Calculated properties

| Crystal | Space group | System | Method | Remark | Transition level above valence band (+2/+1) [eV] | Transition level below conduction band (+2/+1) [eV] |
|---|---|---|---|---|---|---|
| 4H-SiC | P63mc | N on C's site next to a vacancy of C, on the hexagonal site of C and the quasi-cubic site of C, net spin 1 μB at charge +2 and 0 μB at charge +1 | HSE | the pair isn't bound at some charges | 1.27 | 1.87 |